DFT results

Experimentally, CdP2Si (I-42d) has a melting point of 1390 K. When CdP2Si in I-42d is calculated with DFT (r2SCAN), the m.p. is 1378 K.

When Ge (Fd-3m) is measured, the melting point is 937 °C (diamond structure). We ran DFT (r2SCAN) on Ge and found that its m.p. is 1360 K.

Experiment gives CoSi (P213) at ambient pressure a melting point of 1415 °C, or 1688 K. We ran DFT (r2SCAN) on B20 CoSi in P213 (at 2 GPa) and found that its m.p. is 1976 K.

As measured, BaS (Fm-3m) at ambient pressure has a melting point of 2205 °C. When rock-salt BaS in Fm-3m (P = 0.5 GPa) is calculated with DFT (r2SCAN), the m.p. is 2450 K.